Simulation summary

An O atom (bonded to 4 In; 2.71 Å from the defect) at an O vacancy holding one H (charge +1; as H on metal; the missing O was bonded to 3 In; nearest metals In at 2.1 Å, In at 2.3 Å, In at 2.6 Å, In at 2.9 Å and In at 3.3 Å) in amorphous In-Ga-Zn oxide (In:Ga:Zn = 5:1:6) was studied in HSE06 on r2SCAN geometries (remark: such values missed their lab check; a learned potential made the glass), where its ¹⁷O C_Q equals 2.63 MHz.
An O atom (bonded to 2 In, 1 Ga and 1 Zn; 2.87 Å from the defect) at an O vacancy (charge 0; the missing O was bonded to 1 In and 2 Ga; nearest metals Ga at 1.6 Å, In at 1.7 Å, Ga at 2.4 Å, Zn at 2.6 Å and In at 3.4 Å) in a-In–Ga–Zn–O with cation ratio In:Ga:Zn = 3:1:1 was studied in DFT (r2SCAN) (remark: such values missed their lab check; a learned potential made the glass), where its ¹⁷O C_Q equals 3.14 MHz and its quadrupolar asymmetry equals 0.73.
Within LAK on r2SCAN geometries, an O atom (bonded to 2 Ga and 1 Zn; 2.47 Å from the defect) at an O vacancy holding two H (charge +2; as one H on metal and a hydroxyl; the missing O was bonded to 3 Ga; nearest metals Ga at 1.6 Å, Ga at 2.0 Å, Ga at 2.7 Å, Ga at 3.4 Å and Ga at 3.4 Å) in amorphous Ga-Zn-O with Ga:Zn = 2:1 (remark: such values missed their lab check; a learned potential made the glass; includes a lasting rearrangement of the glass) is found to have a ¹⁷O C_Q of 5.49 MHz.
Within r2SCAN with semicore states, an O atom (bonded to 3 In at 2.04 to 2.36 Å) in amorphous In-Ga-Zn oxide (In:Ga:Zn = 3:1:2) (defect-free, quenched sample 2) (remark: such values missed their lab check; a learned potential made the glass) is found to have a ¹⁷O C_Q of 5.12 MHz.
Within LAK on r2SCAN geometries, an O atom (of a hydroxyl; neighbours In at 2.22 Å (which has 6 O), In at 2.26 Å (6 O), In at 2.60 Å (7 O); H at 0.975 Å; 0.97 Å from the defect) at interstitial H (charge +1; as a hydroxyl; nearest metals In at 2.6 Å, In at 2.7 Å, In at 2.8 Å, Ga at 2.9 Å and In at 3.5 Å) in amorphous In-Ga-O with In:Ga = 3:1 (remark: such values missed their lab check; a learned potential made the glass) is found to have a ¹⁷O C_Q of -5.90 MHz and a quadrupolar asymmetry of 0.02.
An O atom (bonded to 1 In and 2 Ga; 3.09 Å from the defect) at an O vacancy (charge +2; the missing O was bonded to 1 In and 2 Ga; nearest metals Ga at 2.6 Å, In at 2.7 Å, Ga at 3.1 Å, Ga at 3.3 Å and Zn at 3.4 Å) in amorphous In-Ga-Zn oxide (In:Ga:Zn = 1:4:1) was studied in DFT (r2SCAN) (remark: such values missed their lab check; a learned potential made the glass; includes a lasting rearrangement of the glass), where its ¹⁷O C_Q equals 6.19 MHz and its quadrupolar asymmetry equals 0.30.
Within HSE06 on r2SCAN geometries, an O atom (bonded to 1 In, 1 Ga and 1 Zn at 1.87 to 2.08 Å) in a-In–Ga–Zn–O with cation ratio In:Ga:Zn = 2:3:1 (defect-free, melt-quenched sample 2) (remark: such values missed their lab check; a learned potential made the glass) is found to have a ¹⁷O C_Q of 5.39 MHz.
Within DFT (r2SCAN), an O atom (bonded to 3 Ga; 3.76 Å from the defect) at interstitial H (charge -1; as a hydroxyl; nearest metals Ga at 2.4 Å, In at 2.5 Å, In at 2.8 Å, Ga at 2.9 Å and Ga at 3.0 Å) in amorphous In-Ga-O with In:Ga = 1:2 (remark: such values missed their lab check; a learned potential made the glass; it may ionize in a larger cell; metals trap two of the electrons, and in HSE06 such forms are almost never as stable as charge +1) is found to have a ¹⁷O C_Q of 4.41 MHz and a quadrupolar asymmetry of 0.41.
An O atom (bonded to 2 In and 1 Ga; 2.68 Å from the defect) at an O vacancy (charge 0; the missing O was bonded to 1 In, 1 Ga and 1 Zn; nearest metals In at 1.6 Å, Ga at 1.6 Å, Zn at 2.7 Å, Zn at 3.1 Å and Ga at 3.4 Å) in InGaZnO4 in the amorphous state was studied in DFT (r2SCAN) (remark: such values missed their lab check; a learned potential made the glass), where its ¹⁷O C_Q equals 4.57 MHz and its quadrupolar asymmetry equals 0.47.
An O atom (bonded to 2 In and 2 Zn; 2.48 Å from the defect) at interstitial H (charge -1; as H on metal; nearest metals Zn at 1.8 Å, In at 1.9 Å, Zn at 2.8 Å, Ga at 3.0 Å and Zn at 3.2 Å) in a-In–Ga–Zn–O with cation ratio In:Ga:Zn = 1:2:1 was studied in HSE06 on r2SCAN geometries (remark: such values missed their lab check; a learned potential made the glass; usually not the lowest form at this charge; includes a lasting rearrangement of the glass), where its ¹⁷O C_Q equals -2.01 MHz.
Within DFT (r2SCAN), an O atom (bonded to 1 In, 1 Ga and 1 Zn; to 3 In and 1 Zn without the defect; 2.40 Å from the defect) at interstitial H (charge -1; as a hydroxyl; nearest metals In at 2.4 Å, In at 2.5 Å, Ga at 2.9 Å, Ga at 2.9 Å and In at 3.1 Å) in a-In–Ga–Zn–O with cation ratio In:Ga:Zn = 4:2:3 (remark: such values missed their lab check; a learned potential made the glass; it may ionize in a larger cell; metals trap two of the electrons, and in HSE06 such forms are almost never as stable as charge +1; includes a lasting rearrangement of the glass) is found to have a ¹⁷O C_Q of 6.10 MHz and a quadrupolar asymmetry of 0.47.
An O atom (bonded to 3 In and 1 Ga at 2.11 to 2.22 Å) in amorphous In-Ga-O with In:Ga = 1:1 (defect-free, melt-quenched sample 2) was studied in LAK on r2SCAN geometries (remark: such values missed their lab check; a learned potential made the glass), where its ¹⁷O C_Q equals 3.40 MHz.
Within DFT (r2SCAN), an O atom (bonded to 2 Ga and 1 Zn; 2.36 Å from the defect) at an O vacancy (charge +2; the missing O was bonded to 3 Ga and 1 Zn; nearest metals Ga at 1.9 Å, Zn at 2.4 Å, Ga at 2.4 Å, Ga at 2.5 Å and Ga at 3.2 Å) in amorphous Ga-Zn-O with Ga:Zn = 5:1 (remark: such values missed their lab check; a learned potential made the glass) is found to have a ¹⁷O C_Q of 5.07 MHz and a quadrupolar asymmetry of 0.26.
An O atom (bonded to 1 Ga and 2 Zn; 3.91 Å from the defect) at interstitial H (charge +1; as a hydroxyl; nearest metals In at 2.5 Å, In at 2.6 Å, Zn at 2.7 Å, In at 2.8 Å and Zn at 2.8 Å) in amorphous In-Ga-Zn oxide (In:Ga:Zn = 1:1:2) was studied in HSE06 on r2SCAN geometries (remark: such values missed their lab check; a learned potential made the glass), where its ¹⁷O C_Q equals 4.84 MHz.
An O atom (bonded to 4 Zn; 3.28 Å from the defect) at an O vacancy holding one H (charge +1; as H on metal; the missing O was bonded to 4 Zn; nearest metals Zn at 1.9 Å, Zn at 2.0 Å, Zn at 2.0 Å, Zn at 2.8 Å and Zn at 3.1 Å) in amorphous In-Zn-O with In:Zn = 1:5 was studied in HSE06 on r2SCAN geometries (remark: such values missed their lab check; a learned potential made the glass), where its ¹⁷O C_Q equals 1.88 MHz.
An O atom (bonded to 1 In and 2 Ga; to 1 In, 2 Ga and 1 Zn without the defect; 1.99 Å from the defect) at an O vacancy (charge +2; the missing O was bonded to 2 In, 1 Ga and 1 Zn; nearest metals In at 2.0 Å, Zn at 2.2 Å, Ga at 2.3 Å, In at 2.7 Å and Zn at 3.3 Å) in a-In–Ga–Zn–O with cation ratio In:Ga:Zn = 1:3:6 was studied in DFT (r2SCAN) (remark: such values missed their lab check; a learned potential made the glass; includes a lasting rearrangement of the glass), where its ¹⁷O C_Q equals 5.30 MHz and its quadrupolar asymmetry equals 0.31.
An O atom (bonded to 1 Ga and 3 Zn; to 1 Ga and 2 Zn without the defect; 3.45 Å from the defect) at interstitial H (charge -1; as a hydroxyl; nearest metals In at 2.4 Å, Zn at 2.5 Å, In at 2.6 Å, Zn at 2.6 Å and Ga at 3.5 Å) in amorphous In-Ga-Zn oxide (In:Ga:Zn = 1:1:4) was studied in LAK on r2SCAN geometries (remark: such values missed their lab check; a learned potential made the glass; it may ionize in a larger cell; metals trap two of the electrons, and in HSE06 such forms are almost never as stable as charge +1), where its ¹⁷O C_Q equals -2.32 MHz.
An O atom (bonded to 1 In and 2 Ga; 3.28 Å from the defect) at an O vacancy holding two H (charge +2; as one H on metal and a hydroxyl; the missing O was bonded to 3 In and 1 Ga; nearest metals In at 2.1 Å, Ga at 2.1 Å, In at 2.4 Å, In at 2.6 Å and In at 3.3 Å) in amorphous In-Ga oxide (In:Ga = 2:1) was studied in LAK on r2SCAN geometries (remark: such values missed their lab check; a learned potential made the glass), where its ¹⁷O C_Q equals 5.70 MHz.
Within HSE06 on r2SCAN geometries, an O atom (bonded to 1 In and 2 Ga at 1.86 to 2.08 Å) in amorphous In-Ga-O with In:Ga = 1:5 (defect-free, melt-quenched sample 1) (remark: such values missed their lab check; a learned potential made the glass) is found to have a ¹⁷O C_Q of 4.90 MHz.
Within LAK on r2SCAN geometries, an O atom (bonded to 3 In and 1 Zn at 1.97 to 2.32 Å) in a-In–Ga–Zn–O with cation ratio In:Ga:Zn = 2:1:2 (defect-free, melt-quenched sample 2) (remark: such values missed their lab check; a learned potential made the glass) is found to have a ¹⁷O C_Q of -1.14 MHz.
Within LAK on r2SCAN geometries, an O atom (bonded to 3 In at 2.00 to 2.11 Å) in amorphous In-Ga-Zn oxide (In:Ga:Zn = 2:1:1) (defect-free, quenched sample 5) (remark: such values missed their lab check; a learned potential made the glass) is found to have a ¹⁷O C_Q of 4.27 MHz.
Within HSE06 on r2SCAN geometries, an O atom (bonded to 3 Ga; 2.71 Å from the defect) at an O vacancy holding one H (charge -1; as H on metal; the missing O was bonded to 2 Ga and 1 Zn; nearest metals Zn at 1.6 Å, Ga at 1.8 Å, Zn at 3.0 Å, Ga at 3.2 Å and Zn at 3.3 Å) in amorphous Ga-Zn-O with Ga:Zn = 1:2 (remark: such values missed their lab check; a learned potential made the glass; metals trap two of the electrons, and in HSE06 such forms are almost never as stable as charge +1) is found to have a ¹⁷O C_Q of 5.21 MHz.
An O atom (bonded to 3 In and 1 Zn; 3.07 Å from the defect) at interstitial H (charge -1; as a hydroxyl; nearest metals In at 2.6 Å, Ga at 2.7 Å, In at 2.7 Å, In at 3.1 Å and Zn at 3.2 Å) in amorphous In-Ga-Zn oxide (In:Ga:Zn = 10:1:1) was studied in DFT (r2SCAN) (remark: such values missed their lab check; a learned potential made the glass; metals trap two of the electrons, and in HSE06 such forms are almost never as stable as charge +1; includes a lasting rearrangement of the glass), where its ¹⁷O C_Q equals -1.61 MHz and its quadrupolar asymmetry equals 0.66.
An O atom (bonded to 3 In and 1 Zn at 2.00 to 2.22 Å) in amorphous In-Ga-Zn oxide (In:Ga:Zn = 4:1:1) (defect-free, quenched sample 3) was studied in HSE06 on r2SCAN geometries (remark: such values missed their lab check; a learned potential made the glass), where its ¹⁷O C_Q equals -1.80 MHz.
An O atom (bonded to 3 In; 2.29 Å from the defect) at interstitial H (charge +1; as a hydroxyl; nearest metals In at 2.5 Å, In at 2.6 Å, In at 2.7 Å, In at 2.8 Å and In at 3.0 Å) in In2O3 in the amorphous state was studied in HSE06 on r2SCAN geometries (remark: such values missed their lab check; a learned potential made the glass), where its ¹⁷O C_Q equals 5.43 MHz.
An O atom (bonded to 1 In and 2 Zn; 4.00 Å from the defect) at interstitial H (charge +1; as a hydroxyl; nearest metals Ga at 2.5 Å, In at 2.6 Å, Zn at 2.7 Å, Ga at 2.9 Å and Ga at 3.3 Å) in a-In–Ga–Zn–O with cation ratio In:Ga:Zn = 1:3:2 was studied in LAK on r2SCAN geometries (remark: such values missed their lab check; a learned potential made the glass), where its ¹⁷O C_Q equals 4.02 MHz.
An O atom (bonded to 2 In and 1 Ga; 3.26 Å from the defect) at interstitial H (charge +1; as a hydroxyl; nearest metals Zn at 2.4 Å, In at 2.6 Å, Ga at 2.6 Å, In at 2.8 Å and In at 3.1 Å) in a-In–Ga–Zn–O with cation ratio In:Ga:Zn = 5:1:3 was studied in DFT (r2SCAN) (remark: such values missed their lab check; a learned potential made the glass), where its ¹⁷O C_Q equals 4.36 MHz and its quadrupolar asymmetry equals 0.30.
Within LAK on r2SCAN geometries, an O atom (bonded to 1 Ga and 3 Zn at 1.84 to 2.03 Å) in amorphous Ga-Zn-O with Ga:Zn = 1:1 (defect-free, melt-quenched sample 1) (remark: such values missed their lab check; a learned potential made the glass) is found to have a ¹⁷O C_Q of 1.74 MHz.
Within DFT (r2SCAN), an O atom (bonded to 1 In, 1 Ga and 1 Zn at 1.85 to 2.15 Å) in a-In–Ga–Zn–O with cation ratio In:Ga:Zn = 2:2:1 (defect-free, melt-quenched sample 4) (remark: such values missed their lab check; a learned potential made the glass) is found to have a ¹⁷O C_Q of 4.11 MHz and a quadrupolar asymmetry of 0.45.
An O atom (bonded to 4 In; 2.72 Å from the defect) at an O vacancy (charge +2; the missing O was bonded to 4 In; nearest metals In at 2.1 Å, In at 2.3 Å, In at 2.3 Å, In at 2.6 Å and Zn at 3.0 Å) in amorphous In-Zn-O with In:Zn = 1:1 was studied in DFT (r2SCAN) (remark: such values missed their lab check; a learned potential made the glass), where its ¹⁷O C_Q equals 2.12 MHz and its quadrupolar asymmetry equals 0.57.
Within DFT (r2SCAN), an O atom (bonded to 1 In and 3 Zn at 1.97 to 2.20 Å) in amorphous In-Zn-O with In:Zn = 1:2 (defect-free, melt-quenched sample 1) (remark: such values missed their lab check; a learned potential made the glass) is found to have a ¹⁷O C_Q of -1.89 MHz and a quadrupolar asymmetry of 0.53.